Simulation summary

1. FeNb4P (space group #124): r2SCAN lattice constant a 6.091 Å, lattice constant c 5.087 Å
2. Zn2Rh4Sc2B (space group #139): PBEsol+DMFT largest lasting moment of a d shell in the paramagnet 0.035 μB, largest instantaneous moment of a d shell 1.159 μB, mass enhancement of the quasiparticles 1.047